We ran TASK on a V_O centre in the near-interface region of the SiO$_2$/4H-SiC(11$\bar{2}$0) system (3.9 Å deep in the a-SiO$_2$ layer measured from interface 1, bonded to 2 Si) (remark: one site in one model; a metastable level in HSE06; not converged with the cell's size; the same calculation in HSE06 missed its lab check) and found that its E$_t$ − E$_v$ (+2/+1), 4H-SiC is 0.24 eV.